First-principles data

| Formula | Space group | System | Functional | Relaxed interlayer distance between layers 1 and 2 from the top [angstrom] | Relaxed interlayer distance between layers 2 and 3 from the top [angstrom] |
|---|---|---|---|---|---|
| silver | #225 | unsupported 0.44-nm-thick nanosheet with (110) faces, made, 3 atomic layers | r2SCAN | 1.387 | 1.387 |